DFT results

- CTe2 [P-3m1]: r2SCAN+rVV10 crystallographic density Dx 7.026 g/cm^3, nearest-neighbor distance averaged over all atoms 2.472 Å, unit-cell parameter a 3.340 Å, c-axis length 6.536 Å, shortest Te–X distance (X any atom) 2.472 Å
- ordered RhSbSe0.25S0.75 [#146]: DFT-HSE06 crystallographic density Dx 8.009 g/cm^3, nearest-neighbor distance averaged over all atoms 2.478 Å, unit-cell parameter a 8.597 Å, c-axis length 10.44 Å, ⟨dNN⟩ (Rh site, 6-fold coordination) 2.525 Å
- lead gallium oxide Pb2Ga2O5 [#71]: DFT-r2SCAN crystallographic density Dx 5.430 g/cm^3, nearest-neighbor distance averaged over all atoms 1.924 Å, unit-cell parameter a 4.014 Å, unit-cell parameter b 6.109 Å, c-axis length 15.81 Å, ⟨dNN⟩ (Ga site, 3-fold coordination) 1.772 Å
- Hf4Ag3Au5 intermetallic [#107]: DFT-r2SCAN crystallographic density Dx 15.00 g/cm^3, nearest-neighbor distance averaged over all atoms 2.847 Å, unit-cell parameter a 4.908 Å, c-axis length 18.59 Å, ⟨dNN⟩ (Hf site, 12-fold coordination) 3.082 Å
- C16H8F2N2Se2 [#14]: rVV10 crystallographic density Dx 2.039 g/cm^3, nearest-neighbor distance averaged over all atoms 1.254 Å, unit-cell parameter a 9.024 Å, unit-cell parameter b 5.661 Å, c-axis length 13.98 Å, lattice angle β of the conventional cell 104.7 deg
- Zr3GeP [P-1]: DFT-r2SCAN crystallographic density Dx 6.212 g/cm^3, nearest-neighbor distance averaged over all atoms 2.570 Å, unit-cell parameter a 5.927 Å, unit-cell parameter b 7.461 Å, c-axis length 10.31 Å
- SrBaSbCl [#160]: DFT-HSE06 crystallographic density Dx 4.173 g/cm^3, nearest-neighbor distance averaged over all atoms 3.324 Å, unit-cell parameter a 4.872 Å, c-axis length 22.19 Å, ⟨dNN⟩ (Cl site, 6-fold coordination) 3.420 Å
- TaCr2Mo8 intermetallic [#12]: DFT-r2SCAN crystallographic density Dx 10.51 g/cm^3, nearest-neighbor distance averaged over all atoms 2.649 Å, unit-cell parameter a 12.86 Å, unit-cell parameter b 4.398 Å, c-axis length 6.795 Å, lattice angle β of the conventional cell 120.1 deg
- PtCu3Al4 intermetallic [#229]: DFT-r2SCAN crystallographic density Dx 7.693 g/cm^3, nearest-neighbor distance averaged over all atoms 2.586 Å, unit-cell parameter a 5.973 Å, ⟨dNN⟩ (Cu site, 8-fold coordination) 2.586 Å
- AlCu2BS4 [#1]: DFT-HSE06 crystallographic density Dx 3.727 g/cm^3, nearest-neighbor distance averaged over all atoms 2.055 Å, unit-cell parameter a 6.216 Å, unit-cell parameter b 6.218 Å, c-axis length 7.173 Å
- Au6In2Ag intermetallic [#12]: DFT-r2SCAN crystallographic density Dx 15.13 g/cm^3, nearest-neighbor distance averaged over all atoms 2.860 Å, unit-cell parameter a 5.111 Å, unit-cell parameter b 14.99 Å, c-axis length 4.989 Å, lattice angle β of the conventional cell 119.3 deg
- Rb2GeBr3Cl2I [P1], Cm order with 40% unlike pairs: DFT-PBEsol crystallographic density Dx 3.959 g/cm^3, nearest-neighbor distance averaged over all atoms 2.715 Å